First-principles data

We ran r2SCAN on an In atom (neighbours O at 2.07, 2.16, 2.19, 2.25 and 2.32 Å; nearest metal Ga at 2.97 Å; 2.25 Å from the defect) at an O vacancy holding one H (charge 0; as H on metal; the missing O was bonded to 2 In and 2 Zn; nearest metals In at 1.9 Å, Zn at 2.2 Å, In at 2.3 Å, Zn at 2.3 Å and In at 3.3 Å) in amorphous In-Ga-Zn-O (In:Ga:Zn = 4:2:3) (remark: not checked against measurements; a learned potential made the glass; this method's Ga and In couplings were 30 to 70% too small in two measured radicals; the isotropic part lacks core polarization; this form is never the stable one in HSE06) and found that its Fermi contact term for ¹¹⁵In is 1034 MHz, its ¹¹⁵In hyperfine coupling tensor principal component (smallest in magnitude) is 996 MHz, its middle eigenvalue of the In-115 hyperfine matrix (ordered by magnitude) is 997 MHz and its principal ¹¹⁵In hyperfine coupling constant of greatest magnitude is 1109 MHz. When an In atom (neighbours O at 2.11, 2.15, 2.18, 2.26, 2.27 and 2.51 Å; nearest metal In at 3.16 Å; 5.72 Å from the defect) at an O vacancy holding one H (charge 0; as H on metal; the missing O was bonded to 1 Ga and 2 Zn; nearest metals Zn at 1.8 Å, Ga at 1.9 Å, Zn at 2.0 Å, Zn at 2.7 Å and Zn at 3.3 Å) in amorphous InGaZnO4 (a-InGaZnO4) is calculated with LAK on r²SCAN geometries (remark: not checked against measurements; a learned potential made the glass; it may ionize in a larger cell; the isotropic part lacks core polarization; this form is never the stable one in HSE06), the Fermi contact term for ¹¹⁵In is 22.5 MHz, the ¹¹⁵In hyperfine coupling tensor principal component (smallest in magnitude) is 22.3 MHz, the middle eigenvalue of the In-115 hyperfine matrix (ordered by magnitude) is 22.4 MHz and the principal ¹¹⁵In hyperfine coupling constant of greatest magnitude is 22.8 MHz. When an In atom (neighbours O at 2.05, 2.08, 2.18 and 2.24 Å; H at 2.23 Å; nearest metal In at 3.13 Å; 1.89 Å from the defect) at an O vacancy with one H 3.6 Å away (charge 0; as H on metal; the missing O was bonded to 1 In, 1 Ga and 1 Zn; the metals nearest to the vacant site are In at 1.9 Å, In at 2.0 Å, In at 2.1 Å, In at 3.3 Å and In at 3.8 Å) in amorphous In-Ga-Zn oxide (In:Ga:Zn = 2:1:2) is calculated with HSE06 on r²SCAN geometries (remark: not checked against measurements; a learned potential made the glass; this method's Ga and In couplings were 30 to 70% too small in two measured radicals; the isotropic part lacks core polarization; this form is never the stable one in HSE06), the Fermi contact term for ¹¹⁵In is 764 MHz, the ¹¹⁵In hyperfine coupling tensor principal component (smallest in magnitude) is 701 MHz, the middle eigenvalue of the In-115 hyperfine matrix (ordered by magnitude) is 712 MHz and the principal ¹¹⁵In hyperfine coupling constant of greatest magnitude is 879 MHz. We ran r2SCAN on an In atom (neighbours O at 2.03, 2.06, 2.10 and 2.13 Å; nearest metal Zn at 2.96 Å; 4.64 Å from the defect) at an O vacancy holding one H (charge 0; as H on metal; the missing O was bonded to 1 Ga and 3 Zn; nearest metals Zn at 1.6 Å, Ga at 1.8 Å, Zn at 2.2 Å, Zn at 2.7 Å and Zn at 3.5 Å) in amorphous In-Ga-Zn oxide (In:Ga:Zn = 1:3:6) (remark: not checked against measurements; a learned potential made the glass; this method's Ga and In couplings were 30 to 70% too small in two measured radicals; the isotropic part lacks core polarization; this form is never the stable one in HSE06) and found that its Fermi contact term for ¹¹⁵In is 213 MHz, its ¹¹⁵In hyperfine coupling tensor principal component (smallest in magnitude) is 210 MHz, its middle eigenvalue of the In-115 hyperfine matrix (ordered by magnitude) is 210 MHz and its principal ¹¹⁵In hyperfine coupling constant of greatest magnitude is 220 MHz. We ran r2SCAN on an In atom (neighbours O at 2.13, 2.15, 2.17, 2.23, 2.32 and 2.36 Å; nearest metal Zn at 3.15 Å; 5.19 Å from the defect) at an O vacancy with one H 2.7 Å away (charge 0; as H on metal; the missing O was bonded to 1 In and 2 Zn; the metals nearest to the vacant site are In at 1.7 Å, Zn at 2.2 Å, Zn at 2.5 Å, Zn at 2.6 Å and Zn at 3.1 Å) in a-In-Zn-O (cation ratio In:Zn = 1:5) (remark: not checked against measurements; a learned potential made the glass; this method's Ga and In couplings were 30 to 70% too small in two measured radicals; the isotropic part lacks core polarization; this form is never the stable one in HSE06) and found that its Fermi contact term for ¹¹⁵In is -19.7 MHz, its ¹¹⁵In hyperfine coupling tensor principal component (smallest in magnitude) is -18.1 MHz, its middle eigenvalue of the In-115 hyperfine matrix (ordered by magnitude) is -20.3 MHz and its principal ¹¹⁵In hyperfine coupling constant of greatest magnitude is -20.6 MHz. When an In atom (neighbours O at 2.07, 2.13, 2.16, 2.17 and 2.22 Å; nearest metal Ga at 2.97 Å; 5.39 Å from the defect) at an O vacancy with one H 3.9 Å away (charge 0; as H on metal; the missing O was bonded to 2 Ga and 1 Zn; the metals nearest to the vacant site are Zn at 1.4 Å, Ga at 1.9 Å, Ga at 2.3 Å, Zn at 3.1 Å and Zn at 3.7 Å) in amorphous In-Ga-Zn-O (In:Ga:Zn = 1:3:2) is calculated with LAK on r²SCAN geometries (remark: not checked against measurements; a learned potential made the glass; the isotropic part lacks core polarization; this form is never the stable one in HSE06), the Fermi contact term for ¹¹⁵In is 34.4 MHz, the ¹¹⁵In hyperfine coupling tensor principal component (smallest in magnitude) is 31.9 MHz, the middle eigenvalue of the In-115 hyperfine matrix (ordered by magnitude) is 32.1 MHz and the principal ¹¹⁵In hyperfine coupling constant of greatest magnitude is 39.1 MHz. We ran LAK on r²SCAN geometries on an In atom (neighbours O at 2.05, 2.05, 2.05 and 2.07 Å; nearest metal Ga at 3.16 Å; 4.93 Å from the defect) at an O vacancy with one H 3.1 Å away (charge 0; as H on metal; the missing O was bonded to 1 In and 2 Ga; the metals nearest to the vacant site are Ga at 1.9 Å, Ga at 2.2 Å, In at 2.2 Å, Ga at 2.6 Å and Ga at 3.5 Å) in amorphous In-Ga oxide (In:Ga = 1:1) (remark: not checked against measurements; a learned potential made the glass; it may ionize in a larger cell; the isotropic part lacks core polarization; this form is never the stable one in HSE06) and found that its Fermi contact term for ¹¹⁵In is 66.5 MHz, its ¹¹⁵In hyperfine coupling tensor principal component (smallest in magnitude) is 65.9 MHz, its middle eigenvalue of the In-115 hyperfine matrix (ordered by magnitude) is 66.1 MHz and its principal ¹¹⁵In hyperfine coupling constant of greatest magnitude is 67.4 MHz. When an In atom (neighbours O at 2.09, 2.09, 2.16 and 2.24 Å; H at 2.23 Å; nearest metal Ga at 2.83 Å; 2.1 Å from the defect) at an O vacancy with one H 3.0 Å away (charge 0; as H on metal; the missing O was bonded to 2 In, 1 Ga and 1 Zn; the metals nearest to the vacant site are In at 2.0 Å, In at 2.1 Å, In at 2.5 Å, Zn at 2.6 Å and Ga at 3.2 Å) in amorphous In-Ga-Zn-O (In:Ga:Zn = 3:1:1) is calculated with r2SCAN (remark: not checked against measurements; a learned potential made the glass; this method's Ga and In couplings were 30 to 70% too small in two measured radicals; the isotropic part lacks core polarization; this form is never the stable one in HSE06), the Fermi contact term for ¹¹⁵In is 1328 MHz, the ¹¹⁵In hyperfine coupling tensor principal component (smallest in magnitude) is 1283 MHz, the middle eigenvalue of the In-115 hyperfine matrix (ordered by magnitude) is 1286 MHz and the principal ¹¹⁵In hyperfine coupling constant of greatest magnitude is 1415 MHz. When an In atom (neighbours O at 2.08, 2.10, 2.10, 2.17 and 2.38 Å; nearest metal Ga at 3.05 Å; 4.98 Å from the defect) at an O vacancy holding one H (charge 0; as H on metal; the missing O was bonded to 1 In and 2 Ga; nearest metals Ga at 1.8 Å, Ga at 2.2 Å, In at 2.2 Å, Ga at 2.9 Å and Ga at 3.3 Å) in a-In-Ga-O (cation ratio In:Ga = 1:5) is calculated with HSE06 on r²SCAN geometries (remark: not checked against measurements; a learned potential made the glass; it may ionize in a larger cell; this method's Ga and In couplings were 30 to 70% too small in two measured radicals; the isotropic part lacks core polarization; this form is never the stable one in HSE06), the Fermi contact term for ¹¹⁵In is 171 MHz, the ¹¹⁵In hyperfine coupling tensor principal component (smallest in magnitude) is 167 MHz, the middle eigenvalue of the In-115 hyperfine matrix (ordered by magnitude) is 168 MHz and the principal ¹¹⁵In hyperfine coupling constant of greatest magnitude is 177 MHz. We ran HSE06 on r²SCAN geometries on an In atom (neighbours O at 2.03, 2.07, 2.09, 2.16 and 2.49 Å; nearest metal Zn at 3.09 Å; 4.51 Å from the defect) at an O vacancy holding one H (charge 0; as H on metal; the missing O was bonded to 2 In and 2 Ga; nearest metals Ga at 2.0 Å, In at 2.1 Å, Ga at 2.2 Å, In at 2.2 Å and Zn at 3.4 Å) in amorphous In-Ga-Zn-O (In:Ga:Zn = 2:3:1) (remark: not checked against measurements; a learned potential made the glass; it may ionize in a larger cell; this method's Ga and In couplings were 30 to 70% too small in two measured radicals; the isotropic part lacks core polarization; this form is never the stable one in HSE06) and found that its Fermi contact term for ¹¹⁵In is 259 MHz, its ¹¹⁵In hyperfine coupling tensor principal component (smallest in magnitude) is 255 MHz, its middle eigenvalue of the In-115 hyperfine matrix (ordered by magnitude) is 255 MHz and its principal ¹¹⁵In hyperfine coupling constant of greatest magnitude is 268 MHz. We ran r2SCAN on an In atom (neighbours O at 2.10, 2.16, 2.19 and 2.20 Å; nearest metal In at 3.16 Å; 1.99 Å from the defect) with the most spin in its sphere at an O vacancy with one H 2.6 Å away (charge 0; as H on metal; the missing O was bonded to 3 In; the metals nearest to the vacant site are In at 2.0 Å, In at 2.1 Å, In at 2.3 Å, Zn at 3.3 Å and Zn at 3.3 Å) in a-In-Zn-O (cation ratio In:Zn = 5:1) (remark: not checked against measurements; a learned potential made the glass; it may ionize in a larger cell; this method's Ga and In couplings were 30 to 70% too small in two measured radicals; the isotropic part lacks core polarization; this form is never the stable one in HSE06) and found that its Fermi contact term for ¹¹⁵In is 3359 MHz, its ¹¹⁵In hyperfine coupling tensor principal component (smallest in magnitude) is 3289 MHz, its middle eigenvalue of the In-115 hyperfine matrix (ordered by magnitude) is 3293 MHz and its principal ¹¹⁵In hyperfine coupling constant of greatest magnitude is 3496 MHz. We ran LAK on r²SCAN geometries on an In atom (neighbours O at 2.07, 2.09, 2.16, 2.20 and 2.38 Å; nearest metal Ga at 3.03 Å; 4.32 Å from the defect) at an O vacancy holding one H (charge 0; as H on metal; the missing O was bonded to 1 In and 2 Ga; nearest metals Ga at 1.7 Å, Ga at 2.1 Å, In at 3.0 Å, Ga at 3.2 Å and Ga at 3.3 Å) in amorphous In-Ga-Zn oxide (In:Ga:Zn = 1:4:1) (remark: not checked against measurements; a learned potential made the glass; it may ionize in a larger cell; the isotropic part lacks core polarization; this form is never the stable one in HSE06) and found that its Fermi contact term for ¹¹⁵In is 86.0 MHz, its ¹¹⁵In hyperfine coupling tensor principal component (smallest in magnitude) is 83.0 MHz, its middle eigenvalue of the In-115 hyperfine matrix (ordered by magnitude) is 86.0 MHz and its principal ¹¹⁵In hyperfine coupling constant of greatest magnitude is 89.0 MHz. When an In atom (neighbours O at 2.06, 2.06, 2.19 and 2.20 Å; nearest metal Zn at 2.73 Å; 1.78 Å from the defect) with the most spin in its sphere at an O vacancy with one H 2.6 Å away (charge 0; as H on metal; the missing O was bonded to 3 In and 1 Zn; the metals nearest to the vacant site are In at 1.8 Å, Zn at 1.9 Å, In at 2.2 Å, In at 2.7 Å and In at 3.4 Å) in a-In-Zn-O (cation ratio In:Zn = 2:1) is calculated with HSE06 on r²SCAN geometries (remark: not checked against measurements; a learned potential made the glass; the structure isn't a minimum in HSE06; it may ionize in a larger cell; this method's Ga and In couplings were 30 to 70% too small in two measured radicals; the isotropic part lacks core polarization; this form is never the stable one in HSE06), the Fermi contact term for ¹¹⁵In is 2009 MHz, the ¹¹⁵In hyperfine coupling tensor principal component (smallest in magnitude) is 1906 MHz, the middle eigenvalue of the In-115 hyperfine matrix (ordered by magnitude) is 1910 MHz and the principal ¹¹⁵In hyperfine coupling constant of greatest magnitude is 2210 MHz. When an In atom (neighbours O at 2.08, 2.11, 2.11 and 2.24 Å; nearest metal Ga at 2.66 Å; 3.11 Å from the defect) at an O vacancy holding one H (charge 0; as H on metal; the missing O was bonded to 3 In; nearest metals In at 1.9 Å, In at 2.3 Å, In at 2.8 Å, In at 3.1 Å and Ga at 3.1 Å) in amorphous In-Ga-Zn-O (In:Ga:Zn = 4:1:1) is calculated with HSE06 on r²SCAN geometries (remark: not checked against measurements; a learned potential made the glass; the structure isn't a minimum in HSE06; this method's Ga and In couplings were 30 to 70% too small in two measured radicals; the isotropic part lacks core polarization; this form is never the stable one in HSE06), the Fermi contact term for ¹¹⁵In is 2215 MHz, the ¹¹⁵In hyperfine coupling tensor principal component (smallest in magnitude) is 2144 MHz, the middle eigenvalue of the In-115 hyperfine matrix (ordered by magnitude) is 2147 MHz and the principal ¹¹⁵In hyperfine coupling constant of greatest magnitude is 2353 MHz.